DFT results

1. CuZr₃S₆ (R3̄, rhombohedral), compare: mixture: DFT (PBE) DFT-PBE atomic volume 20.44 Å3/atom, GGA-PBE formation energy E_form -1.372 eV/atom
2. Li2WO4·H2O (P21): r2SCAN+rVV10 magnetic moment per atom 0.00 μB per atom